Calculated properties

Q: What does r2SCAN give for the Se primary knock-on atom (PKA) in tungsten diselenide (WSe2) (2H stacking, CN = 3 (W), 150-atom cell, 0 K, cell parameters from r2SCAN+rVV10, launched in the [-0.18 -0.82 1 0.12] direction, 50° off the nearest bond, miss distance 0.8 Å from the W atom 4.1 Å in front, one MD trajectory, 51.4 eV PKA) (remark: not checked against measurements)?
A: The energy stored in the relaxed damage is 6.88 eV.

Q: What does r2SCAN give for a recoiling S atom in MoS2 (2H polytype, bonded to 3 Mo, 150-atom cell at 0 K, at r2SCAN+rVV10's lattice, kicked along [-0.18 -0.82 1 0.12], 50° from pointing at a bonded neighbour, on a line that passes 0.8 Å from the Mo atom 3.9 Å ahead, one trajectory after a recoil of 24.8 eV) (remark: not checked against measurements)?
A: The energy stored in the relaxed damage is 6.01 eV.

Task: estimate the PBEsol on r2SCAN geometries result for the As primary knock-on atom (PKA) in aluminum arsenide (AlAs) (space group #216) (E_recoil = 17.2 eV, single run, T = 0 K, N = 144 atoms, CN = 4 (Al), PKA direction [0.75 0.4 1], 54° off the PKA→Al bond vector, impact parameter b = 1.4 Å to As 3.8 Å ahead) (remark: not checked against measurements).
Answer: energy stored in the relaxed damage 6.62 eV